Calculations on gaseous Hf(O)H⁻ (singlet, anion of: hydridooxohafnium) with ωB97X-D3(BJ) yield a Hf-O distance of 1.768 Å, a Hf-H distance of 1.937 Å and a H-Hf-O angle of 109 degrees. With harmonic transition-state theory on RPBE//rev-vdW-DF2, we obtain for the reaction NH* + O* → OH* + N* on Si-terminated CoSi2(111) precovered with 5.4 SiCl per nm² (cell cross-section 1.12 nm^2) (remark: a lower minimum lies just before the saddle; only an estimate, as no saddle converged) a log10 of the forward rate constant in s⁻¹ (200 °C, per site at unit coverages) of 8.5, a log10 of the forward rate constant in s⁻¹ (300 °C, per site at unit coverages) of 9.6 and a log10 of the forward rate constant in s⁻¹ (400 °C, per site at unit coverages) of 10.4. Calculations on the reaction BH3(g) + Cl* → BH2* + HCl(g) (exchange with a surface group; the two bonds swap partners) at a surface Si atom on chlorine-terminated Si(001)-2×1 surface (slab area 2.36 nm² per cell) with HSE06-D3(BJ)//r²SCAN+rVV10 with a CCSD(T) cluster correction (remark: not checked against measurements) yield an activation barrier (from the adsorbed state) of 2.13 eV, a transition-state energy (relative to the separated reactants) of 1.97 eV, a reverse barrier (from the adsorbed products) of 1.56 eV and an overall barrier (largest rise from any state to a later one, desorption included) of 2.13 eV. Calculations on an O atom (bonded to 1 Ga and 2 Zn; 2.95 Å from the defect) at an O vacancy holding two H (charge 0; as two H on metals; the missing O was bonded to 1 In, 1 Ga and 2 Zn; nearest metals Ga at 1.9 Å, Zn at 2.1 Å, Zn at 2.1 Å, In at 2.4 Å and Zn at 3.3 Å) in a-InGaZnO (In:Ga:Zn = 2:1:3) with HSE06 on r²SCAN geometries (remark: such values missed their lab check; a learned potential made the glass) yield a quadrupole coupling C_Q of ¹⁷O of -3.67 MHz. Calculations on Zn_{Ga} in GaSb (charge state -1, free-carrier scattering neglected, defect concentration 1 × 10²⁰ cm⁻³) with HSE06 (partly with r²SCAN force constants) + T-matrix and Boltzmann transport (remark: the same calculation in r2SCAN missed its lab check on dopants that give free carriers; the defect's scattering is probably a little low) yield a reduction of the lattice thermal conductivity at 300 K of 12 % and an added thermal resistivity at 300 K of 3.2 m K/kW. Calculations on a free-standing (100) film of 6 cation layers cut from cubic (fluorite, Fm-3m) CeO2 (with 1 H2O taken up on each face per 29 Å² cell) with PBEsol on r²SCAN+rVV10 geometries (remark: not checked against measurements) yield an energy relative to the bulk cubic (fluorite, Fm-3m) phase and free H2O at 0 K of 230.9 meV per cation. Calculations on an In atom (with a share of the trapped electrons; neighbours O at 2.22, 2.32 and 2.34 Å; nearest metal Zn at 2.77 Å; 4.44 Å from the defect) at interstitial H (charge -1; as a hydroxyl; nearest metals Ga at 2.4 Å, In at 2.5 Å, Zn at 2.5 Å, In at 2.8 Å and In at 2.8 Å) in amorphous InGaZnO4 (cooled at 270 K/ps) with HSE06 on r²SCAN geometries (remark: such values missed their lab check, which had only other elements; a learned potential made the glass; metals trap two of the electrons, and in HSE06 such forms are almost never as stable as charge +1; includes a lasting rearrangement of the glass) yield a quadrupole coupling C_Q of ¹¹⁵In of -327 MHz and a field-gradient asymmetry η of 0.33. Calculations on N on O's site in amorphous In-Ga-Zn oxide (In:Ga:Zn = 4:1:1) (at an O site originally bonded to In at 2.07 Å, In at 2.10 Å, In at 2.23 Å) with r2SCAN meta-GGA (remark: a learned potential made the glass; not checked against measurements, and a related check on crystals missed; the RPA puts such levels lower in energy; one site in one model) yield a transition level below conduction band (+1/-1) of -0.01 eV. Calculations on Si at the Σ5 (310)[001] symmetric tilt grain boundary in bcc Mo (substituting for Mo, 1.27 solute atoms per nm²) with LAK + Landauer transport (remark: the same calculation in r2SCAN missed its lab check on pure metals' clean boundaries) yield a specific resistance added to the clean boundary's of 0.11 fΩ m², a specific resistance of 0.813 fΩ m², a mean electron reflection probability of 49.0 % and a Landauer conductance per area of 0.6029 ×10¹⁵ S/m². With r2SCAN meta-GGA, we obtain for Be on In's site at the I1 stacking fault on (0001) in InN (space group P6₃mc) (net charge -1 e) (remark: not checked against measurements) a segregation energy (on the site nearest the fault plane, negative if bound, from the side of the polar fault on which the guest's energy is lower) of 0.109 eV and a segregation energy (on the lowest site near the fault, negative if bound, from the side of the polar fault on which the guest's energy is lower) of 0.002 eV. Calculations on the intrinsic stacking fault on (111) in Al (space group Fm3̄m) (ε_xx = ε_yy = −2%, with x and y in the plane) with r2SCAN meta-GGA (remark: rough) yield an expansion normal to the fault of 0.05 Å. Calculations on the reaction Hf(NMe2)4 → HfC8H24N4(H)* (in which the surface's O-H bond parts, with what it took from the surface in brackets; Hf(NMe2)4 = tetrakis(dimethylamido)hafnium) at a full inhibitor layer of trichloro(propyl)silane (bound by Si(nPr)Cl3 + H* → SiC3H7Cl2* + HCl; 2.5 per nm²) on amorphous HfO2 with 6.7 OH per nm² (1.19 nm² cell) with optB88-vdW//r²SCAN+rVV10 (remark: not checked against measurements; one patch of a glass that a learned potential made) yield a transition-state energy (relative to the separated reactants) of -0.68 eV, an activation barrier (from the adsorbed state) of 0.49 eV, a shift of the transition-state energy by the inhibitor (inhibited less uninhibited surface, each at its best site) of 1.59 eV and a reaction energy (from the separated reactants to the adsorbed products) of -0.98 eV. With r2SCAN meta-GGA, we obtain for Au_{Si} in 4H-SiC (h configuration on the Si sublattice, M(q = -1) = 2 μ_B, M(q = -2) = 1 μ_B) (remark: such energies were too low in their lab check) a vertical emission energy if radiative (electron capture at charge -1) of 0.54 eV, a vertical photoionization energy (electron release from charge -2) of 1.03 eV, a vertical emission energy if radiative (hole capture at charge -2) of 1.57 eV and a vertical photoionization energy (hole release from charge -1) of 2.07 eV. With PBEsol + Landauer transport, we obtain for nickel incorporated on the aluminum sublattice at the Σ5 (310) symmetric tilt grain boundary about [001] in CsCl-type RuAl (solute coverage 1.18 atoms/nm²) (remark: the same calculation in r2SCAN missed its lab check on pure metals' clean boundaries; what a magnetic solute adds depends strongly on the functional; the functionals differ on the solute's moment; may not be converged; its magnetic state is unsure) a specific resistance added to the clean boundary's of 0.030 fΩ m², a specific resistance of 2.27 fΩ m², a mean electron reflection probability of 74.9 % and a Landauer conductance per area of 0.3294 ×10¹⁵ S/m². With dielectric-dependent r²SCAN hybrid on r²SCAN geometries, we obtain for the 30° Shockley partial in AlSb (space group F-43m) (Burgers vector 1/6⟨112⟩, line along ⟨110⟩, glide plane (111), core structure: glide set, with its core atoms paired along the line, dipole array with cores 21 Å apart) (remark: not checked against measurements) a line energy (core, elastic and stacking fault parts, mean of the Al and Sb cores) of 0.333 eV/Å. Calculations on VF₄ (space group P2₁/c) with RPBE//rev-vdW-DF2 (remark: not checked against measurements; has imaginary modes; open d shells are described poorly without a U) yield a harmonic enthalpy of formation at 298 K (from solid V and F2 gas at 1 bar) of -2.696 eV/atom.